Calculated properties

[HSE06 at r2SCAN's lattice] aluminum nitride (AlN), Si_Al-Vac_Al, defect charge -2, C1 point symmetry: smallest bond length r(Si–N) at the defect centre = 1.678 Å